| Compound | Symmetry | System | Method | Remark | Result |
|---|---|---|---|---|---|
| substitutional B on Si sites at the (114)[11̄0] symmetric tilt grain boundary of C11b-MoSi₂ | - | substituting on the most compressed Si site, one solute atom per 0.81 nm² | r²SCAN | not checked against measurements | segregation energy from a substitutional site in bulk MoSi2 (negative if bound) -0.86 eV |
| chlorinated m-HfO₂(1̄11), Cl areal density 9.2 × 10¹⁴ cm⁻² | - | reaction Hf(CO)* + 4 Cl* → Hf vacancy + HfCl4(CO)(g) at a top Hf atom (originally bonded to 4 O and 3 Cl), 1.31 nm² cell | HSE06-D3(BJ)//r2SCAN+rVV10 | not checked against measurements; includes the strain of a crowded layer; may include a rearrangement of the surface | desorption energy of the etch product 1.94 eV |
| gas-phase dissociation IrCp(chd)⁺ → Ir(chd) + Cp⁺ | - | chd: 1,3-cyclohexadiene | ωB97M-V//ωB97X-D3(BJ) | not checked against measurements | dissociation energy at 0 K 7.16 eV |
| ordered Ga₀.₁₂₅Al₀.₈₇₅N | Cm, no. 8 | interstitial Ti atom (Tiᵢ), an ordered alloy | HSE06 | a lower state may be missing; this method missed its lab check on levels | zero phonon line (electron capture at charge +3) 3.17 eV; relaxation energy (electron capture at charge +3) 1.03 eV; emission peak if radiative (electron capture at charge +3) 2.14 eV; emission width at 300 K (electron capture at charge +3) 0.70 eV |
| CH₂NH* → CHNH* + H* on Co/Si-terminated CoSi₂(110) | - | - | rev-vdW-DF2 | this method missed its lab check | activation barrier from the adsorbed reactant 0.61 eV; energy of the transition state relative to the gas-phase reactant -1.33 eV |
| a-InGaZnO₄ | - | O atom (bonded to 1 In, 2 Ga and 1 Zn; 2.83 Å from the defect) at interstitial H (charge -1; as H on metal; nearest metals In at 1.9 Å, In at 1.9 Å, Ga at 2.8 Å, Ga at 2.8 Å and Zn at 3.2 Å) | r²SCAN | not checked against measurements; a learned potential made the glass; usually not the lowest form at this charge; includes a lasting rearrangement of the glass; without the cell's charged background, about 0.2 eV higher per unit of positive charge; with the core hole its sign may differ | initial-state O 1s binding-energy shift (relative to its element's mean in the defect-free film) 0.00 eV; initial-state O 1s binding-energy shift (relative to the same atom without the defect) -0.27 eV |
| Al₅W | P6₃22, no. 182 | - | PBEsol + Boltzmann transport | the same calculation in r2SCAN missed its lab check | phonon-limited resistivity at 373 K (along a) 13.1 μΩ cm; phonon-limited resistivity at 373 K (along c) 19.8 μΩ cm; phonon-limited resistivity at 373 K (averaged over directions) 14.8 μΩ cm |
| atomic Cl adsorbed on AlN(0001), with three F for every four top Al atoms | - | coverage 1.00 per nm² | ωB97M-V//r2SCAN+rVV10 | not checked against measurements; the slab has an unscreened polarization field; a bond of the surface opens | adsorption energy (negative if bound) -1.44 eV; adsorption energy (against half a free Cl2 molecule) -0.19 eV |
| atomic F adsorbed on amorphous Al2O3 with 7.2 F per nm² | - | coverage 0.90 per nm² | r2SCAN+rVV10 | one small patch, and a learned potential made the glass; the surface is metastable, as it has a lower form; a bond of the surface opens | net Bader charge on the adsorbate -0.89 e; vacuum level shift on adsorption -0.30 eV; magnitude of the adsorbate's Hirshfeld spin moment 0.00 μB |
| amorphous indium gallium zinc oxide with an atomic ratio of In:Ga:Zn = 1:2:1 | - | In atom (bonded to 6 O; 3.63 Å from the defect) at an O vacancy holding one H (charge -1; as H on metal; the missing O was bonded to 3 Ga; nearest metals Ga at 1.4 Å, Zn at 2.0 Å, Ga at 2.3 Å, Zn at 3.0 Å and Ga at 3.2 Å) | LAK on r2SCAN geometries | such values missed their lab check, which had only other elements; a learned potential made the glass; metals trap two of the electrons, and in HSE06 such forms are almost never as stable as charge +1; the sign means little, as η is near 1 | quadrupole coupling C_Q of ¹¹⁵In 192 MHz |
| gas-phase reaction Te(SiH3)Cl → TeCl + SiH3 | - | - | r2SCAN-D4//PBE0-D3(BJ) | spin-orbit coupling is treated only roughly | bond dissociation enthalpy at 298 K 232.1 kJ/mol |
| gas-phase reaction Sn(dmamp)2 + H2O → Sn(OH)(dmamp) + Hdmamp | - | dmamp: 1-dimethylamino-2-methyl-2-propoxo | transition-state theory on ωB97M(2)//PBE0-D3(BJ) | not checked against measurements; the barrier from the reactants' complex may be much higher | log10 of the rate per molecule in s⁻¹ under 100 Pa of the co-reactant (200 °C) -2.8; log10 of the rate per molecule in s⁻¹ under 100 Pa of the co-reactant (300 °C) -1.9; log10 of the rate per molecule in s⁻¹ under 100 Pa of the co-reactant (400 °C) -1.3 |
| amorphous In-Ga oxide (In:Ga = 2:1) | - | - | DD-RSH-CAM (Thomas-Fermi range) | a learned potential made the glass; this method's gaps are too wide, to judge by measurements; larger cells give narrower gaps | calculated gap with tail states 3.93 eV |
| Rh (rhodium metal) | Fm3̄m, no. 225 | atomic oxygen adsorbed on the (111) surface, unreconstructed, with the B step (close-packed, with a triangular microfacet), on the vicinal (332) surface with terraces 12.3 Å wide, one O per 8.0 Å of step, with O at the step, bonded to 2 Rh of the step's edge | PBEsol | converged only to about 0.04 eV | change in the work function from the clean surface's 0.36 eV |
| clean (111) surface of copper | - | reaction Ru(EtCp)2 → C14H17Ru* + H* (by C-H scission; Ru(EtCp)2 = bis(ethylcyclopentadienyl)ruthenium) at a full inhibitor layer of hexafluoroacetylacetone (enol) (bound by Hhfac → C5HO2F6* + ½ H2; 2.7 per nm²), less one molecule per cell,, 1.48 nm² cell, gas at 10 Pa | transition-state theory on r2SCAN+rVV10 | not checked against measurements; an unconfirmed saddle; assumes that the H is carried off; the inhibitors move aside, over an unknown barrier; with estimated vibrations | log10 of the net rate per site in s⁻¹, ignoring competing reactions (150 °C) -3.9; log10 of the net rate per site in s⁻¹, ignoring competing reactions (250 °C) -1.9; log10 of the net rate per site in s⁻¹, ignoring competing reactions (350 °C) -1.6 |
| clean (0001) surface of ruthenium | - | reaction Hf(OtBu)4 → C16H35HfO4* + H* (by C-H scission; Hf(OtBu)4 = tetrakis(tert-butoxo)hafnium) at a full inhibitor layer of acetic acid (bound by AcOH → C2H3O2* + ½ H2; 7.6 per nm²), 1.57 nm² cell, gas at 10 Pa | transition-state theory on optB88-vdW//r2SCAN+rVV10 | not checked against measurements; from a constrained structure, not a true saddle; the final products' energy is unknown; the inhibitors move aside, over an unknown barrier; with estimated vibrations | log10 of the net rate per site in s⁻¹, ignoring competing reactions (150 °C) -51.0; log10 of the net rate per site in s⁻¹, ignoring competing reactions (250 °C) -42.4; log10 of the net rate per site in s⁻¹, ignoring competing reactions (350 °C) -36.5 |